Computed values

Calculations on F on O's site next to a vacancy of Hf in monoclinic HfO2 (P21/c) with PBE0 (remark: the host may rearrange around F_O–v_Hf(0); the host may rearrange around v_Hf(-1)) yield an E_bind for (F_O-V_Hf)⁰ formed from F_O⁺¹ + V_Hf⁻¹ (> 0 is attractive) of 1.05 eV.
Calculations on the rock-salt SrS (210) surface (terminated by half a layer of SrS over SrS) with r2SCAN+rVV10 yield a theoretical surface electronic gap of 2.53 eV.